DFT results

Ge9Si5 in Cm, Si-site P (P_Si) (site 2 of 5), 1 of 15 replaced
functional: LDA
remark: doubtful
computed gap between filled and empty levels: 0.000 eV

Ge11Si in P1, neutral Si-on-Ge antisite defect (Si_Ge) (site 3 of 11), 36-atom supercell
functional: PBEsol
computed gap between filled and empty levels: 0.182 eV

ordered In0.25Ga0.75As0.5Sb0.5 in P3m1, (0001) biaxial strain, ε∥ = +1.6%
functional: PBE
computed gap between filled and empty levels: 0.000 eV

ordered In0.2Ga0.8P0.2As0.8 in Cm, Ga-site Zn (Zn_Ga) (site 2 of 4), 8.33% Zn doping
functional: PW91
computed gap between filled and empty levels: 0.000 eV

GeBiSbSe4 in R3m, neutral interstitial Se (Se_i), 28-atom supercell
functional: LDA
computed gap between filled and empty levels: 0.000 eV

In2GaN3 in P3m1, neutral H in an interstitial position (H_i), 36-atom supercell
functional: PBEsol
computed gap between filled and empty levels: 0.000 eV

Sb2SeTe2 in P1, neutral Se vacancy (site 2 of 3), 30-atom cell
functional: PBE+D3(BJ)
computed gap between filled and empty levels: 0.167 eV

beta-silicon nitride in P63/m, N-site C (C_N) (site 2 of 2), 1 of 16 replaced
functional: PBE
remark: doubtful
computed gap between filled and empty levels: 0.411 eV

β-tin nitride, N-site Ge (Ge_N) (site 1 of 2), 1 of 16 replaced
functional: PBE
computed gap between filled and empty levels: 0.000 eV

In4P2AsSb in R3m, neutral P vacancy (site 2 of 2), 32-atom cell
functional: PBE+D3(BJ)
computed gap between filled and empty levels: 0.000 eV

LaBi2FeO6 in R3, neutral missing O atom (v_O) (4-fold site), 30-atom supercell
functional: HSE06
computed gap between filled and empty levels: 0.435 eV
net spin moment of the cell: 13 μB
largest spin moment on one atom: 3.899 μB

ordered Cd0.5Zn0.5O in P3m1, O-site N (N_O) (next to 4 Zn), 1 of 16 replaced
functional: r2SCAN
computed gap between filled and empty levels: 0.000 eV

ordered W0.25Mo0.75Te2 in Imm2, neutral missing Te atom (v_Te) (site 3 of 4), 24-atom supercell
functional: rVV10
computed gap between filled and empty levels: 0.134 eV

Ge5Si9 in R3m, Sn substituting for Ge (site 4 of 5), 1 in 15
functional: HSE06@PBE
computed gap between filled and empty levels: 0.771 eV

Nb6AsP5 in C2, Nb-site Ti (Ti_Nb) (site 4 of 4), 1 of 30 replaced
functional: r2SCAN
computed gap between filled and empty levels: 0.000 eV

ZrTiS4 in P-3m1, under +1% of biaxial strain in the (0001) plane
functional: LDA
computed gap between filled and empty levels: 0.000 eV